DFT results

(100) BaPt<sub>4</sub>In<sub>6</sub> surface (space group I-42m, tetragonal), film 10.6 angstroms in thickness by HSE06 => electronic density of states near the Fermi level (within about 0.2 eV) 0.441 states/eV per atom
(001) Ta<sub>4</sub>SiSe<sub>8</sub> surface (space group F-43m, cubic), film 10.3 angstroms in thickness by PBEsol => electronic density of states near the Fermi level (within about 0.2 eV) 0.343 states/eV per atom
(111) Co<sub>3</sub>Ni surface (space group Pm-3m, cubic), film 10.0 angstroms in thickness by HSE06 (remark: doubtful: the cells may be in different spin or electronic states, so their differences needn't come from the stated change) => electronic density of states near the Fermi level (within about 0.2 eV) 0.217 states/eV per atom, spin polarization ratio near the Fermi energy 19.69 %, maximum atom-resolved spin moment 2.149 Bohr magnetons
(11-20) HfTaB<sub>4</sub> surface (space group P6/mmm, hexagonal), film 7.8 angstroms in thickness by rMS-RPBEl => electronic density of states near the Fermi level (within about 0.2 eV) 0.205 states/eV per atom
Fe3CoNi6 (space group P21/m), (010) surface, 8.0 Å film by PBEsol => electronic density of states near the Fermi level (within about 0.2 eV) 0.946 states/eV per atom, spin polarization ratio near the Fermi energy -65.68 %, maximum atom-resolved spin moment 2.881 Bohr magnetons
SrRu<sub>2</sub>Ge<sub>2</sub> (space group I4/mmm, tetragonal) by OFR2 => electronic density of states near the Fermi level (within about 0.2 eV) 0.427 states/eV per atom
YInBi<sub>2</sub> (space group P4/mmm, tetragonal) by PBEsol => electronic density of states near the Fermi level (within about 0.2 eV) 0.545 states/eV per atom, mean Fermi speed 6.582 10⁵ m/s
(100) UNi<sub>2</sub>P<sub>2</sub> surface (space group I4/mmm, tetragonal), film 7.4 angstroms in thickness by HSE06 => electronic density of states near the Fermi level (within about 0.2 eV) 0.358 states/eV per atom, spin polarization ratio near the Fermi energy 3.39 %, maximum atom-resolved spin moment 2.503 Bohr magnetons
(110) ScTiAg<sub>4</sub> surface (space group P4/mmm, tetragonal), film 9.7 angstroms in thickness by r²SCAN => electronic density of states near the Fermi level (within about 0.2 eV) 0.548 states/eV per atom, spin polarization ratio near the Fermi energy -18.03 %, maximum atom-resolved spin moment 1.433 Bohr magnetons
(010) PtPdTeSe<sub>3</sub> surface (space group Pc, monoclinic), film 6.0 angstroms in thickness by r²SCAN => electronic density of states near the Fermi level (within about 0.2 eV) 0.393 states/eV per atom
(10-11) hexagonal TaB<sub>2</sub> surface, film 12.4 angstroms in thickness by r²SCAN+SOC => electronic density of states near the Fermi level (within about 0.2 eV) 0.219 states/eV per atom
Au3Sn2Bi2 (space group C2/m), (110) surface, 8.1 Å film by r²SCAN (remark: doubtful) => electronic density of states near the Fermi level (within about 0.2 eV) 0.393 states/eV per atom
Ni2Si (space group Pmmn), (010) surface, 5.6 Å film by PBEsol => electronic density of states near the Fermi level (within about 0.2 eV) 0.699 states/eV per atom
(010) Mg<sub>2</sub>Cu surface (space group Fddd, orthorhombic), film 8.9 angstroms in thickness by optB88-vdW => electronic density of states near the Fermi level (within about 0.2 eV) 0.390 states/eV per atom
Ag<sub>3</sub>Cu, film with its surfaces parallel to the (110) planes, thickness ≈ 8 Å, indexed as {100} in the underlying cubic cell, Au substituted for the outermost Ag by N12 (remark: doubtful) => electronic density of states near the Fermi level (within about 0.2 eV) 0.338 states/eV per atom
(110) V<sub>3</sub>Ru surface (space group Fm-3m, cubic), film 8.4 angstroms in thickness by HSE06 => electronic density of states near the Fermi level (within about 0.2 eV) 0.711 states/eV per atom
(10-10) Rh<sub>2</sub>Ga<sub>2</sub>Ge surface (space group P-3m1, trigonal), film 7.2 angstroms in thickness by PBEsol (remark: doubtful) => electronic density of states near the Fermi level (within about 0.2 eV) 0.499 states/eV per atom
(10-10) MgHfSn<sub>2</sub> surface (space group R-3m, rhombohedral), film 5.7 angstroms in thickness by MS-PBEl (remark: doubtful) => electronic density of states near the Fermi level (within about 0.2 eV) 0.553 states/eV per atom
(001) WCr surface (space group Imma, orthorhombic), film 4.3 angstroms in thickness by BLYP => electronic density of states near the Fermi level (within about 0.2 eV) 1.127 states/eV per atom
(100) CrRu<sub>3</sub> surface (space group Imm2, orthorhombic), film 6.7 angstroms in thickness by PBEsol (remark: doubtful) => electronic density of states near the Fermi level (within about 0.2 eV) 1.300 states/eV per atom, spin polarization ratio near the Fermi energy 9.61 %, maximum atom-resolved spin moment 1.768 Bohr magnetons
KNa2 (space group P63/mmc), (10-10) surface, 6.3 Å film by r²SCAN => electronic density of states near the Fermi level (within about 0.2 eV) 0.607 states/eV per atom
(110) MgIrAgIn surface (space group F-43m, cubic), film 9.1 angstroms in thickness by r²SCAN+SOC => electronic density of states near the Fermi level (within about 0.2 eV) 0.392 states/eV per atom
(100) CoTi<sub>2</sub>Ge<sub>2</sub> surface (space group P4/mbm, tetragonal), film 6.1 angstroms in thickness by SOGGA => electronic density of states near the Fermi level (within about 0.2 eV) 1.119 states/eV per atom
(010) FeCoPt<sub>2</sub> surface (space group Cm, monoclinic), film 8.0 angstroms in thickness by HSE06 => electronic density of states near the Fermi level (within about 0.2 eV) 0.264 states/eV per atom, spin polarization ratio near the Fermi energy -22.21 %, maximum atom-resolved spin moment 3.554 Bohr magnetons
(11-20) InAu<sub>2</sub>Sb surface (space group R-3m, rhombohedral), film 6.3 angstroms in thickness by PBEsol+D3 (remark: doubtful: the cell's symmetry or starting geometry may have kept it from a lower structure) => electronic density of states near the Fermi level (within about 0.2 eV) 0.617 states/eV per atom
Sr<sub>2</sub>Pd<sub>2</sub>In<sub>3</sub> (space group C2/m, monoclinic) by PBEsol => electronic density of states near the Fermi level (within about 0.2 eV) 0.487 states/eV per atom, Hill shear modulus 25.94 GPa, Hill Young's modulus E<sub>H</sub> 67.58 GPa, Poisson's ratio (Hill) 0.302, longitudinal wave velocity of the polycrystalline aggregate 3.586 km/s, transverse sound velocity v<sub>t</sub> of the polycrystalline aggregate 1.909 km/s
(100) La<sub>4</sub>InTe<sub>3</sub> surface (space group I4/mmm, tetragonal), film 6.4 angstroms in thickness by HSE12 => electronic density of states near the Fermi level (within about 0.2 eV) 0.367 states/eV per atom
(101) PtPd<sub>2</sub>Al surface (space group I4/mcm, tetragonal), film 4.4 angstroms in thickness by LDA => electronic density of states near the Fermi level (within about 0.2 eV) 0.834 states/eV per atom
Nb3Ge2 (space group P4/mbm), (100) surface, 13.6 Å film by mBEEF => electronic density of states near the Fermi level (within about 0.2 eV) 0.572 states/eV per atom
(100) Pd<sub>6</sub>SnTe<sub>2</sub> surface (space group I4mm, tetragonal), film 4.0 angstroms in thickness by r²SCAN => electronic density of states near the Fermi level (within about 0.2 eV) 0.561 states/eV per atom
CaAu<sub>2</sub>AgAl<sub>2</sub> (space group P-3m1, trigonal) by PBEsol => electronic density of states near the Fermi level (within about 0.2 eV) 0.332 states/eV per atom, Hill shear modulus 35.24 GPa, Hill Young's modulus E<sub>H</sub> 91.13 GPa, elastic constant C<sub>11</sub> 171.3 GPa, elastic constant C<sub>12</sub> 74.24 GPa, elastic constant C<sub>13</sub> 54.80 GPa
CoPd<sub>2</sub> (space group Immm, orthorhombic) by PBEsol+SOC => electronic density of states near the Fermi level (within about 0.2 eV) 0.967 states/eV per atom, maximum atom-resolved spin moment 2.011 Bohr magnetons, magnitude of the largest atomic orbital magnetic moment 0.109 Bohr magnetons